methylated amorphous SiO2 as a model for SiOCH, with 2.8 Si–CH3 nm⁻² and 1.4 OH nm⁻², reaction O-[C3H9Si]* + SiH2(NEt2)2 → O-SiH2(NEt2)* + [C3H9Si]NEt2 (SiH2(NEt2)2 = bis(diethylamino)silane) at a full inhibitor layer of (dimethylamino)trimethylsilane (bound by SiMe3(NMe2) + H* → SiC3H9* + C2H7N; 0.7 per nm²), supercell area 1.45 nm², p_gas = 10 Pa by transition-state theory on ωB97M-V//r2SCAN+rVV10 (remark: not checked against measurements; an unconfirmed saddle; one patch of a glass that a learned potential made; the slab may have a lower form; with estimated vibrations) -> log10 of the net turnover frequency in s⁻¹ at 150 °C, neglecting competing reactions -15.4, log10 of the net turnover frequency in s⁻¹ at 250 °C, neglecting competing reactions -13.1, log10 of the net turnover frequency in s⁻¹ at 350 °C, neglecting competing reactions -11.5
amorphous Si3N4 with 4.3 NH2 and 4.3 NH per nm², reaction Ru(tmm)(CO)3 → Ru(tmm)(CO)2* + CO (Ru(tmm)(CO)3 = tricarbonyl(trimethylenemethane)ruthenium) at a full inhibitor layer of HCOOH (bound by HCOOH + NH2* → CHO2* + NH3; 4.3 per nm²), less one molecule per cell,, 1.16 nm² cell, gas at 10 Pa by transition-state theory on r2SCAN+rVV10 (remark: not checked against measurements; an unconfirmed saddle; its edge-sharing tetrahedra may be unusually reactive; one patch of a glass that a learned potential made; the separated products may be too high; the slab has a lower form; with estimated vibrations) -> log10 of the net turnover frequency in s⁻¹ at 150 °C, neglecting competing reactions -13.4, log10 of the net turnover frequency in s⁻¹ at 250 °C, neglecting competing reactions -10.9, log10 of the net turnover frequency in s⁻¹ at 350 °C, neglecting competing reactions -9.1